Computed values

According to r²SCAN+rVV10, a single Nb adatom on Ru(0001) has a distance to the nearest Ru atom (at its lowest site) of 2.39 Å, a height above the clean surface's outermost atom (at its lowest site) of 1.79 Å, a Bader charge (at its lowest site) of 0.88 e, a magnitude of its Hirshfeld spin moment (at its lowest site) of 0.00 μB and an energy in the hcp hollow less that in the fcc hollow of -0.469 eV.